Calculated properties

Within transition-state theory on rev-vdW-DF2//r2SCAN+rVV10, the etch step (*Ge)(*GeH)(*Si)Si(OH) + HF(g) → (*Ge)(*GeH)SiF(OH) + *SiH (HF breaking the Si-Si back bond) on OH/H-terminated Si0.5Ge0.5(100) (OH on Si and H on Ge in each dimer, alternating sides of the row) (Si site, nearest neighbors before the step: O 1.66 Å, Si 2.36 Å, Ge 2.40 Å, Ge 2.47 Å, bond broken: 2.36 Å, cell area: 1.22 nm²) (remark: r2SCAN+rVV10 missed its lab check on barriers; one random arrangement of the alloy) is found to have a common logarithm of the rate in s⁻¹ per empty site for crossing the barrier from the gas at 1 Torr and 250 °C of -6.2, a common logarithm of the rate in s⁻¹ per empty site for crossing the barrier from the gas at 1 Torr and 600 °C of -2.6, a log10 k (k in s⁻¹, reaction from the adsorbed state, 25 °C) of -13.3, a log10 k (k in s⁻¹, reaction from the adsorbed state, 250 °C) of -2.2 and a log10 k (k in s⁻¹, reaction from the adsorbed state, 600 °C) of 3.8.

Within transition-state theory on RPBE//r2SCAN+rVV10, the etch step (*O)3HfF + HF(g) → (*O)2HfF2···*OH (HF adding across the Hf-O back bond; Hf in place of the reacting Si atom) on hydroxylated α-cristobalite SiO2(101) (4.9 OH/nm², single silanols) (in-plane cell area of 1.63 nm²) (remark: r2SCAN+rVV10 missed its lab check on barriers; a lower path may exist) is found to have a common logarithm of the rate in s⁻¹ per empty site for crossing the barrier from the gas at 1 Torr and 600 °C of 2.6, a log10 k (k in s⁻¹, reaction from the adsorbed state, 25 °C) of 7.5, a log10 k (k in s⁻¹, reaction from the adsorbed state, 250 °C) of 9.9 and a log10 k (k in s⁻¹, reaction from the adsorbed state, 600 °C) of 11.2.

Within transition-state theory on r2SCAN+rVV10, the etch step (*Si)SiH(OH)2 + HF(g) → *SiH + SiHF(OH)2(g) (HF breaking the last Si-Si back bond) on Si(111) surface with each topmost Si atom bonded to one H atom (in-plane cell area of 1.15 nm²) (remark: this method missed its lab check on barriers) is found to have a common logarithm of the rate in s⁻¹ per empty site for crossing the barrier from the gas at 1 Torr and 25 °C of -13.7, a common logarithm of the rate in s⁻¹ per empty site for crossing the barrier from the gas at 1 Torr and 250 °C of -6.9, a common logarithm of the rate in s⁻¹ per empty site for crossing the barrier from the gas at 1 Torr and 600 °C of -3.2, a log10 k (k in s⁻¹, reaction from the adsorbed state, 25 °C) of -11.2, a log10 k (k in s⁻¹, reaction from the adsorbed state, 250 °C) of -1.1 and a log10 k (k in s⁻¹, reaction from the adsorbed state, 600 °C) of 4.3.